DFT results

Q: What does r2SCAN+rVV10 give for Ba2NiIrSi2 in P-4m2?
A: The Ba 5p electron count per atom (filled states) is 6.0, the barium 5p band centre (filled states only, Fermi level at zero) is -14.05 eV, the Ni 3d electron count per atom (filled states) is 8.9, the nickel 3d band centre (filled states only, Fermi level at zero) is -2.50 eV, the Ir 5d electron count per atom (filled states) is 8.2 and the iridium 5d band centre (filled states only, Fermi level at zero) is -3.75 eV.